{"formula": "monoclinic Li2SiO3", "sg": "C2/m, monoclinic", "xc": "r2SCAN", "bulk modulus [GPa]": 151}
{"formula": "orthorhombic UPtGe", "sg": "Pnma, orthorhombic", "xc": "r2SCAN", "ρ [g/cm³]": 13.94, "E_hull (compound itself excluded from the hull) [meV per atom]": -97, "atomisation energy per atom [eV per atom]": 5.87, "density of states at the Fermi energy [per eV per atom]": 0.56}
{"formula": "Fe3ZnC", "sg": "Pm-3m", "xc": "PBE", "ρ [g/cm³]": 7.61, "E_hull (compound itself excluded from the hull) [meV per atom]": 14, "atomisation energy per atom [eV per atom]": 4.74, "density of states at the Fermi energy [per eV per atom]": 0.79}
{"formula": "cubic MoSBr", "sg": "F-43m, cubic", "xc": "an optimally tuned hybrid with spin-orbit coupling", "theoretical electronic band gap [eV]": 1.67}